First-principles data

When interstitial O near the interface of Al2O3 on As-terminated In0.5Ga0.5As(001) (8.6 Å into the In0.5Ga0.5As from interface 1, the upper As-terminated (001) face of In0.5Ga0.5As against Al2O3, bonded to 1 As + 1 Ga at charge 0, bonded to 2 Ga + 2 In at charge -2) is calculated with r²SCAN (remark: one site in one model; shallow levels aren't counted), the stable charge across the gap of In0.5Ga0.5As is 0.00 e.